Task: estimate the r2SCAN meta-GGA result for Ba2MgIn3Sn4 (P-4m2).
Answer: incompressibility 41 GPa

Task: estimate the r2SCAN+U result for NiTi3V2(PO4)6 (R3).
Answer: incompressibility 138 GPa

Q: What does r2SCAN+rVV10 give for CaCoSn (P4/nmm)?
A: The incompressibility is 55 GPa.

Task: estimate the r2SCAN meta-GGA result for TiPt7Si2 (I4/mmm, no. 139).
Answer: incompressibility 241 GPa

Task: estimate the r2SCAN meta-GGA result for Rb2Cu2CrS4 (P42/mcm).
Answer: incompressibility 36 GPa

Task: estimate the r2SCAN meta-GGA result for NbWMo (I4mm, no. 107).
Answer: incompressibility 254 GPa

Q: What does r2SCAN meta-GGA give for BaRu4Ge4 (I4/m, no. 87)?
A: The incompressibility is 142 GPa.

Task: estimate the r2SCAN meta-GGA result for Zr3NiPdPtAl3 (P-6, no. 174).
Answer: incompressibility 154 GPa

Q: What does r2SCAN+rVV10 give for BiAuO3 (Pnma)?
A: The incompressibility is 67 GPa.

Task: estimate the r2SCAN meta-GGA result for NiCu6Au (P4/mmm).
Answer: incompressibility 170 GPa

Task: estimate the r2SCAN meta-GGA result for WNi9Ga2 (P4/mmm, no. 123).
Answer: incompressibility 223 GPa

Task: estimate the r2SCAN meta-GGA result for ScNiRuSi2 (I-4m2).
Answer: incompressibility 169 GPa

Task: estimate the r2SCAN meta-GGA result for NbAl12 (Im-3, no. 204).
Answer: incompressibility 82 GPa

Q: What does r2SCAN+rVV10 give for Pt2GeBi3 (Pm)?
A: The incompressibility is 100 GPa.

Q: What does r2SCAN meta-GGA give for ScMgZn2 (P63/mmc, no. 194)?
A: The incompressibility is 72 GPa.

Task: estimate the r2SCAN meta-GGA result for Cu7Ag (Cmmm).
Answer: incompressibility 152 GPa